Simulation summary

Crystal; Space group; Case; Theory; Energy gap Eg of the band structure used, at the HSE06+SOC level [eV]
Ca2Ni3O8; #12; temperature: 600, bands: hse06, carriers: holes, doping: 19; r2SCAN's bands fitted to HSE06's (with spin-orbit coupling); 2.49
ordered In0.5Ga0.5Te; #6; -; r2SCAN's bands fitted to HSE06's (with spin-orbit coupling); 0.56